Calculated properties

[HSE06@PBE] rock-salt CsF (Fm-3m, No. 225), (1 1 0) facet, 12.6 Å thick film: E_vac − E_VBM = 6.85 eV